{"formula": "reactant complex of the gas-phase protolysis Al(CH3CH(CH3)O)(CH3)2 + N2H4 → Al(NH2NH)(CH3)2 + CH3CH(CH3)OH", "case": "spin singlet", "xc": "PW6B95-D3(BJ)//ωB97X-D3(BJ)", "remark": "not checked against measurements", "relative enthalpy ΔH at 298 K (isolated reactants taken as zero) [kJ mol⁻¹]": -105.7}
{"formula": "InGaZnO4", "sg": "No. 10", "case": "point defect W_In, cations ordered, In site, first shell of 6 O with mean distance 2.19 Å, m_tot = 0 μB at q = +3 and 1 μB at q = +2", "xc": "DD-r²SCAN", "remark": "such values missed their lab check", "emission FWHM at 0 K for hole capture in charge state +2 [eV]": 0.37}
{"formula": "amorphous multicomponent oxide with In, Ga and Zn cations in a mole ratio of 3:2:1", "case": "In atom (bonded to 6 O; 2.71 Å from the defect) at an O vacancy holding two H (charge +2; as one H on metal and a hydroxyl; the missing O was bonded to 2 In and 1 Zn; nearest metals In at 1.9 Å, Zn at 2.3 Å, In at 2.6 Å, Ga at 2.9 Å and Ga at 3.3 Å)", "xc": "r2SCAN", "remark": "not checked against measurements; a learned potential made the glass; without the cell's charged background, about 0.2 eV higher per unit of positive charge; with the core hole its sign may differ", "initial-state In 1s binding energy relative to the average for indium in the defect-free film [eV]": -0.28, "initial-state In 1s core-level binding energy shift relative to the same atom in the defect-free structure [eV]": 0.51}
{"formula": "Ruddlesden-Popper Sr2TiO4 with 1 Sr replaced by Ca per 4 formula units", "case": "stress-free, space group Cm", "xc": "r²SCAN+rVV10", "remark": "not checked against measurements", "effective coordination number (ECN) of calcium": 7.6, "maximum displacement d_max of Ca from its ideal site [Å]": 0.15, "⟨Ti–X⟩ bond length [Å]": 1.949, "shortest Ti–X bond (X = any bonded atom) [Å]": 1.906, "effective coordination number (ECN) of titanium": 6, "maximum displacement d_max of Ti from its ideal site [Å]": 0.05}